Calculated properties

We ran r2SCAN on an O atom (neighbours Ga at 1.83 Å (which has 4 O), Ga at 1.93 Å (5 O), Ga at 2.08 Å (5 O)) in a-InGaZnO4 (cooling rate 270 K/ps) (undefected host, quenched structure no. 5) (remark: not checked against measurements; a learned potential made the glass) and found that its O 1s binding energy shift in the initial-state approximation, relative to the O mean in the pristine film is 0.14 eV.